DFT results

K$_{8}$Bi$_{2}$Te [#71] / r2SCAN+rVV10 / distance to the next valence band: 0.02 eV